Simulation summary

[DFT-r2SCAN] Zn2AsBr in R3m, no. 160: minimum optical phonon frequency ω_min at the Γ point (imaginary modes negative) = 42.75 cm⁻¹
[DFT (LDA)] Al2Se2Te, sheet: mean density of states in a window of roughly ±0.2 eV centred on EF = 0.214 states/eV per atom
[DFT-PBE] ZnMg3O4 in Pm-3m, no. 221, ε_[111] = -1.5%, uniaxial (remark: doubtful): harmonic mean of the directional hole effective masses = 0.965 m_0
[DFT-PBE] Ru2CuAg in Pmmm, no. 47: computed band-gap energy = 0.00 eV
[DFT-PBE] GeHf2O6 in C2: calculated density = 4.494 g/cm³, average nearest-neighbor distance ⟨dNN⟩ = 1.845 angstrom, lattice constant a = 9.961 angstrom, lattice parameter b = 6.053 angstrom, c-axis lattice parameter = 6.445 angstrom, interaxial angle β in the conventional cell = 91.77 degrees
[DFT-PBEsol] Hf2ZrNb2N5 in Immm: mean density of states in a window of roughly ±0.2 eV centred on EF = 0.442 states/eV per atom
[LAK] HgZnTe2 in R3m, on the lattice of CdZnTe2: computed band-gap energy = 0.32 eV
[DFT-PBE] CoFe in Amm2: lattice constant a = 2.830 angstrom, lattice parameter b = 4.017 angstrom, c-axis lattice parameter = 12.05 angstrom, calculated density = 8.350 g/cm³, average nearest-neighbor distance ⟨dNN⟩ = 2.436 angstrom, d_min(Fe–first shell) = 2.428 angstrom [expt.: CoFe (phase not stated): density = 8031 kg/m³, or 8.031 g/cm³]